{"compound": "IrN", "space_group": "F4̄3m", "method": "PBEsol", "calculated band gap E_g [eV]": 0.00}
{"compound": "CsTlRuF₆", "space_group": "F4̄3m", "method": "TM", "calculated band gap E_g [eV]": 0.00}